Q: What does DFT-LDA give for a 2D slab of ordered InSe0.5S0.5 (R3m, No. 160) (1-layer slab) (remark: doubtful)?
A: The electron affinity χ is 4.64 eV.

Q: What does DFT-LDA give for La2In9Ga3 (Cm) (remark: doubtful)?
A: The N(E) within ~0.4 eV of EF is 0.218 states/eV per atom.

Q: What does DFT (PBEsol) give for the (110) face of chalcopyrite CuAlSe2 (film 7.9 angstroms in thickness)?
A: The electron affinity χ is 4.04 eV.

Q: What does DFT (PBEsol) give for a H-for-O substitution (site 3 of 3) in Nb2O5 (Pbam, No. 55) (1 of 20 replaced)?
A: The calculated largest Eg near the Fermi energy is 2.447 eV and the calculated energy gap between occupied and unoccupied states is 0.000 eV.
Experimentally, undoped Nb2O5 (phase not stated) has a band gap of 3.48 eV.

Q: What does r²SCAN+D3(BJ) give for a neutral Ag vacancy in Ag3Cd (P63/mmc, No. 194) (simulation box of 24 atoms) (remark: doubtful)?
A: The N(E) within ~0.4 eV of EF is 0.316 states/eV per atom.

Task: estimate the r²SCAN+D3(BJ) result for a 2D slab of MgAl2H8 (P-3m1, No. 164) (1-layer slab).
Answer: cleaving energy 0.39 J m⁻²

Q: What does optB88-vdW give for the (001) surface of rock-salt ZrN (Fm-3m) (6.9 Å film)?
A: The N(E) within ~0.2 eV of EF is 0.374 states/eV per atom.

Q: What does MACE-MPA-0 (machine-learned potential) give for a Ti-for-Ta substitution in ordered Ta0.5Nb0.5Co3 (P4/mmm, No. 123) (1 of 4 replaced)?
A: The energy of substitution is -0.11 eV.

Task: estimate the DFT (PBEsol) result for a Cd-for-Ga substitution in GaN (P63mc, No. 186) ((0001)-oriented, in-plane biaxial strain of +4.5%, 1 of 18 sites doped) (remark: doubtful: the moment doesn't fit the electron count, so bands are partly filled on this k-mesh).
Answer: total magnetization of the cell 0.823 μ_B and maximum spin magnetic moment on a single atom 0.086 μ_B

Q: What does DFT (PBEsol) give for the (100) face of SrAl4 (I4/mmm, No. 139) (film 4.4 angstroms in thickness)?
A: The nearest-neighbor distance averaged over all atoms is 2.815 Å, the extent of the slab's atomic coordinates along the surface normal is 2.446 Å and the shortest nearest-neighbor distance is 2.644 Å.

Task: estimate the DFT (PBE) result for a Si-for-Sb substitution (next to 4 Cu and 8 Ni) in Ni3Cu3Sb2 (P-4m2, No. 115) (x_Si = 25%).
Answer: N(E) within ~0.4 eV of EF 0.557 states/eV per atom

Task: estimate the HSE06@PBE result for a 2D slab of ordered InTe0.25Se0.5S0.25 (Cm, No. 8) (2-layer-thick film) (remark: doubtful).
Answer: electron affinity χ 4.07 eV

Task: estimate the HSE06@PBE result for BaSrH3NO6 (P-6, No. 174).
Answer: calculated energy band gap 4.84 eV

Q: What does RPBE give for HfTa2NbC4 (P-1, No. 2)?
A: The N(E) within ~0.4 eV of EF is 0.310 states/eV per atom.

Task: estimate the SevenNet-0+D3(BJ) (machine-learned potential) result for a 2D slab of ordered BiSbSe0.5Te2.5 (C2/m, No. 12) (3-layer-thick film).
Answer: cleaving energy 0.40 J m⁻²

Task: estimate the r2SCAN meta-GGA result for Sn2S3Se (Imm2).
Answer: calculated largest Eg near the Fermi energy 1.041 eV and calculated energy gap between occupied and unoccupied states 1.041 eV

Q: What does rev-vdW-DF2 give for Ga2AlNAs2 (I-4m2, No. 119)?
A: The volume per atom is 19.1 Å³/atom.

Task: estimate the DFT (PBEsol) result for the (110) face of Mn2CoPd (P4/mmm, No. 123) (film 4.1 angstroms in thickness).
Answer: work function 4.74 eV

Q: What does DFT (PBEsol) give for a neutral Cu vacancy (next to 4 Al and 4 Cu) in β1-Cu3Al (Fm-3m) (32-atom cell)?
A: The N(E) within ~0.4 eV of EF is 0.289 states/eV per atom.

Task: estimate the DFT (PBE) result for the (11-20) surface of TiWN (P3m1) (7.5 Å film).
Answer: surface energy γ 2.66 J m⁻²

Task: estimate the DFT (PBE) result for the (11-20) face of Ag2Cu3Cl4Br (R3m, No. 160) (film 5.9 angstroms in thickness).
Answer: electron affinity χ 4.17 eV

Q: What does DFT (PBE) give for Fe2CoNiAl4 (P4/mmm)?
A: The volume per atom is 11.8 Å³/atom.

Task: estimate the DFT (PBEsol) result for FeB-type TiSi (Pnma, No. 62).
Answer: N(E) within ~0.2 eV of EF 0.300 states/eV per atom

Q: What does DFT (PBE) give for monoclinic Ga2S3 (Cc) (remark: doubtful)?
A: The ν (Hill average) is 0.204.

Q: What does DFT (PBE) give for the (11-20) face of WC-type MoN (P-6m2, No. 187) (film 7.2 angstroms in thickness)?
A: The work function is 4.32 eV.
Experimentally, MoN (phase not stated) has a work function of 5.33 eV (capacitor top electrode material).

Q: What does DFT (PBEsol) give for Ga substituting for Si in alpha-quartz SiO2 (P3121) (1 in 9)?
A: The total magnetization of the cell is 1 μ_B and the maximum spin magnetic moment on a single atom is 0.146 μ_B.

Q: What does DFT (PBE) give for NaLiTaNbO6 (R3)?
A: The electron effective mass is 1.54 m_0.

Q: What does PET-MAD-S 1.6 (machine-learned potential) give for the (010) surface of Mg3Cu5 (Amm2) (12.0 Å film)?
A: The surface energy γ is 1.46 J m⁻².

Q: What does DFT (PBE) give for KLiTa2O6 (R3)?
A: The electron effective mass is 0.65 m_0.

Q: What does PET-OMAD-S (machine-learned potential) give for YTeF (R-3m, No. 166)?
A: The volume per atom is 23.6 Å³/atom.

Task: estimate the PBE+D3(BJ) result for MoSeS (C2/m, No. 12).
Answer: volume per atom 18.5 Å³/atom

Q: What does SevenNet-0 (machine-learned potential) give for a neutral Na vacancy (4-fold site) in NaS2 (I-42d) (24-atom cell, Na-rich)?
A: The formation energy is 1.98 eV.